DFT results

According to r²SCAN ΔSCF on r²SCAN+rVV10 geometries, a surface In atom (bonded to 4 O, and to N of the adsorbate; 1.1 Å below the adsorbate-free surface's top heavy atom) beside intact adsorbed Sn(NMe2)4 on clean amorphous InGaZnO4 surface (coverage 0.86 × 10¹⁴ cm⁻²) (remark: its lab check passed, but had no case like this; one small patch, and a learned potential made the glass) has an indium 3d5/2 core-electron binding energy shift (ΔCEBE) from the same level in the substrate of -0.23 eV, an In 3d5/2 BE shift from the substrate line (initial-state part only) of -0.19 eV and a final-state contribution to the In 3d5/2 core-level shift relative to the substrate peak of -0.04 eV.